Ti4PdPt3Ge4 (P-43m)
functional: DFT-PBEsol
birefringence (extraordinary less ordinary index): 0.000